Calculations on O-deficient site (V_O) with 2 H added, close to the a-SiO2/a-InGaZnO4 interface (2.2 Å into the amorphous InGaZnO4 from interface 1) with r2SCAN (remark: one site in one model; a metastable level in HSE06; the glass itself may hold the carrier; the passivant doesn't stay bonded at the defect; includes a wider rearrangement of the stack; the same calculation in HSE06 missed its lab check) yield a (+3/+2) charge transition level above the VBM of amorphous InGaZnO4 of 0.91 eV.